{"formula": "Mo3Te4", "sg": "R-3", "case": "+1% uniaxial strain along [0001]", "xc": "HSE", "energy difference ΔE with respect to the unstrained lattice [meV atom⁻¹]": 0.157, "uniaxial stress (+ tensile, − compressive) [GPa]": 0.241}
{"formula": "tetragonal Zr2WAl2", "sg": "P4/mbm", "xc": "vdW-DF3-opt1", "mean atomic volume [Å³ per atom]": 18.2}
{"formula": "tetragonal Sc4ZrAg", "sg": "P4/mmm", "case": "(001) in-plane biaxial strain of +2.4%", "xc": "optB88-vdW", "density of states N(E) averaged over approximately EF ± 0.2 eV [states/eV per atom]": 1.587}
{"formula": "MnN2Se2", "sg": "P-3m1", "xc": "rev-vdW-DF2", "density of states N(E) averaged over approximately EF ± 0.2 eV [states/eV per atom]": 0.259, "spin polarisation of the electronic states near the Fermi level [%]": -48.93, "maximum spin magnetic moment on a single atom [Bohr magnetons]": 2.720}